First-principles data

tetragonal ordered W0.5Mo0.5O3 (P4/n), neutral missing Mo atom (VMo), 32-atom cell / DFT (PBEsol) / net spin moment of the cell: 6.001 μB / largest spin moment on one atom: 1.327 μB
triclinic ordered Ge0.625Si0.375 (P1), As replacing Si (AsSi) (site 3 of 3), 1 in 12 / DFT (PBEsol) / substitution energy: 0.52 eV
trigonal Sn3Hf3S6TeSe5 (P31m) / DFT (PBE) (remark: doubtful: it includes the strain energy of another functional's geometry) / formation energy: -0.85 eV/atom
tetragonal ordered Ge0.5Si0.5O2 (100) (P-421m), 6.5 Å film / HSE06@PBE / calculated smallest direct gap: 4.842 eV
In2Al5Ga3N10 (Pm) / AM05 / calculated band gap: 1.24 eV
tetragonal LaYSe2 (P4/mmm) / DFT-LDA / volume: 24.8 Å³/atom
monoclinic PdPtGe (Pm) / r2SCAN meta-GGA / density of states within about 0.4 eV of the Fermi level: 0.222 states/eV per atom
V5B2Si (I4/mcm) / r2SCAN meta-GGA / density of states within about 0.4 eV of the Fermi level: 0.429 states/eV per atom
orthorhombic palladium diselenide (Pbca), Bi replacing Se (BiSe), 1 in 16 / r2SCAN meta-GGA (remark: doubtful: it includes the strain energy of another functional's geometry) / substitution energy: -0.15 eV
monoclinic ordered Ge0.375Si0.625 (Cm), B replacing Si (BSi) (site 3 of 5), 1 in 20 / DFT-LDA / lattice constant a: 14.30 Å / lattice constant b: 3.811 Å / lattice constant c: 6.635 Å / mean distance from the doped site to its 4 nearest neighbours: 2.091 Å / change in volume per atom: -2.891 %
orthorhombic Zr2Ti2NbN5 (Immm) / PET-OMAD-S (machine-learned potential) / shear modulus (Hill average): 133.8 GPa / Young's modulus (Hill average): 342.3 GPa / Poisson's ratio (Hill average): 0.279 / longitudinal speed of sound in a polycrystal: 7.943 km/s / transverse speed of sound in a polycrystal: 4.398 km/s / elastic Debye temperature: 664.3 K
aluminium (110), 4.3 Å film / DFT (PBEsol) / mean distance to the nearest neighbour: 2.826 Å / distance between the film's outermost nuclei: 2.823 Å / shortest distance between two atoms: 2.823 Å
monoclinic ordered SnS0.6Se1.4 (Cm), two-dimensional structure, 2 layers / PBE+D3(BJ) (remark: doubtful) / electron effective mass: 0.34 m_e
orthorhombic HfSnO4 (100) (Cmmm), 13.5 Å film / optB88-vdW / calculated band gap: 1.27 eV
Nb3VS4Se4, two-dimensional structure / DFT (PBE) (remark: doubtful) / work function: 5.38 eV
rhombohedral ordered Ga0.8Al0.2As (R3m), neutral missing As atom (VAs) (site 4 of 5), 40-atom cell, from the pure elements / r2SCAN+D3(BJ) (remark: doubtful: it includes the strain energy of another functional's geometry) / formation energy: 4.30 eV
TiNb2Co9 (Cmmm) / DFT (PBE) / density of states within about 0.4 eV of the Fermi level: 1.114 states/eV per atom / spin polarisation near the Fermi level: -30.96 % / largest spin moment on one atom: 0.675 μB
orthorhombic TiVSi4 (110) (F222), 8.1 Å film / WC / work function: 3.99 eV
orthorhombic ordered Zr0.5Ti0.5O2 (100) (Pmn21), 7.8 Å film / HSE06 hybrid DFT / ionization potential: 8.42 eV
tetragonal Nb3B2 (P4/mbm) / DFT (PBE) / density of states within about 0.4 eV of the Fermi level: 0.323 states/eV per atom
orthorhombic Li2HOI (Pnma) / PW91 (remark: doubtful: it includes the strain energy of another functional's geometry) / formation energy: -1.52 eV/atom
6H-plumbous iodide, S replacing I (SI) (site 3 of 6), 1 in 24 / rVV10 / net spin moment of the cell: 1 μB / largest spin moment on one atom: 0.263 μB
MnPtSe3S, two-dimensional structure / r2SCAN meta-GGA / magnetic moment: 0.50 μB/atom
SnO (Pmn21), sheet, 3 layers / HSE06@PBE / calculated smallest direct gap: 2.863 eV [measured: bulk SnO (P4/nmm): smallest direct gap 2.5 eV]